DFT results

Task: estimate the r²SCAN result for Ca2 Ni1 P3 Zn2 in P63/mmc.
Answer: transport spin polarisation -12 %

Task: estimate the r²SCAN result for N1 Sb1 Ti3 in C2/m.
Answer: CIELAB lightness 78, redness (a*) 0.00, color parameter b* 3 and metric chroma C*ab 3

Task: estimate the r²SCAN result for ZrAgAl in Cmcm.
Answer: reflectance at a wavelength of 450 nm 56 %, reflectance at a wavelength of 550 nm 57 %, reflectance at a wavelength of 633 nm 57 % and reflectance at a wavelength of 650 nm 57 %

Q: What does r²SCAN give for Fe3 Pd2 in P4/mmm?
A: The bare intraband plasma frequency ħω_p is 6.18 eV, the smallest principal value of unscreened ħω_p is 5.85 eV, the plasmonic figure of merit −ε′/ε″ at 633 nm is 0.35, the solar energy absorption of an opaque layer is 35 %, the visible light transmittance of a 10 nm film is 23 % and the energy width ΔE of the hyperbolic window is 0.00 eV.

Q: What does r²SCAN give for Ca2Mg3Cu4 in C2/m?
A: The interband contribution to ε2 at 0.5 eV is 95, the interband contribution to ε2 at 0.75 eV is 59, the interband contribution to ε2 at 1 eV is 40, the interband contribution to ε2 at 1.25 eV is 28, the interband contribution to ε2 at 1.5 eV is 19 and the interband contribution to ε2 at 2 eV is 9.4.

Task: estimate the r²SCAN+rVV10 result for gold difluoride (AuF2) in Cmce.
Answer: nearest-neighbour bond length d(Au–F) 2.10 Å

Task: estimate the r²SCAN result for Ba2 Ga1 Pd2 in Fdd2.
Answer: Vzz(Ba) -13.1 ×10²¹ V/m², EFG asymmetry parameter η at the Ba site 0.72, Ba NQCC (absolute value) 75.0 MHz, frequency of the uppermost Ba NQR line 40.6 MHz, Vzz(Pd) -10.8 ×10²¹ V/m² and EFG asymmetry parameter η at the Pd site 0.77

Task: estimate the r²SCAN shifted to the HSE06 gap result for ScVO4 in Cmcm.
Answer: refractive index n (λ → ∞) 2.05, ion-clamped dielectric constant 4.19, 589 nm refractive index 2.10, optical birefringence (λ → ∞) 0.084, birefringence (λ = 589 nm) 0.083 and Abbe number (νd) 25

Task: estimate the HSE06 result for neodymium metaphosphate (NdP3O9) in C2221 (remark: 4f levels left out).
Answer: calculated electronic band gap 7.50 eV

Task: estimate the r²SCAN result for Ni2 Te1 Y2 in P-6m2.
Answer: mean atoms-in-molecules (AIM) charge on Y 1.72 e, mean atoms-in-molecules (AIM) charge on Ni -1.02 e and mean atoms-in-molecules (AIM) charge on Te -1.39 e

Q: What does r²SCAN give for Ge2 Rh1 Ru1 Yb1 in I-4m2?
A: The interband contribution to ε2 at 3 eV is 10 and the interband contribution to ε2 at 5 eV is 6.7.

Q: What does HSE06 give for VOF3 in P21/c?
A: The calculated smallest direct gap is 4.55 eV and the calculated Eg (with SOC) is 4.47 eV.

Task: estimate the r²SCAN+rVV10 result for Ba2NCl in R-3m.
Answer: electron effective mass 0.57 m_e

Task: estimate the r²SCAN result for Ba1 Mg12 in I4/mmm.
Answer: absorption cross section per particle volume (C_abs/V) for a small sphere immersed in water, 400 to 700 nm 9.8 μm²/μm³ and absorption cross section per particle volume (C_abs/V) for a small sphere immersed in water, 700 to 1350 nm 2.2 μm²/μm³

Q: What does r²SCAN give for IrGa2 in Pnma?
A: The ħω_p is 4.64 eV, the root-mean-square Fermi velocity is 8.04 ×10⁵ m/s, the ρ0 × λ is 19.2 ×10⁻¹⁶ Ω m², the smallest intraband plasma frequency is 3.15 eV, the largest principal value of ωp is 6.62 eV and the product of bulk resistivity and mean free path (ρ0λ) along the optimal axis is 9.72 ×10⁻¹⁶ Ω m².

Q: What does r²SCAN give for Fe1 Ga8 Sc2 in P4/mmm?
A: The shear modulus μ is 53.9 GPa, the tensile modulus is 134 GPa, the lateral contraction ratio ν is 0.25, the ρ_calc is 6.48 g/cm3, the bulk modulus (K) is 88.9 GPa and the universal anisotropy index (5G_V/GR + KV/KR − 6) is 0.11.